- α-As2Se3, indium replacing arsenic (In_As), on the 4e site with 3 Se neighbours at a mean 2.42 Å: r2SCAN+rVV10 with HSE06 band edges (remark: a lower state may be missing; a charge may not be stable) acceptor ionization energy (0/−1) 1.73 eV, (0/−1) thermodynamic transition level below the conduction band edge 0.26 eV
- m-HfO2, molybdenum interstitial defect (Mo_i), charge +2, spin 1, about Ci symmetry, nucleus: O with 1 Mo at 2.05 Å and 3 Hf at 2.16 to 2.20 Å, 2.05 Å from the atom with the most spin, mean of 2 alike: HSE06 (remark: the ground state is unsure) ¹⁷O isotropic hyperfine coupling constant -1.76 MHz, axial component of the ¹⁷O hyperfine tensor, (A∥ − A_iso)/2 3.49 MHz, ¹⁷O quadrupole coupling constant 2.22 MHz, asymmetry parameter η 0.52, N↑ − N↓ in the atom's Voronoi cell 0.097 electrons, s-orbital spin population in the atom's PAW sphere 0.001 electrons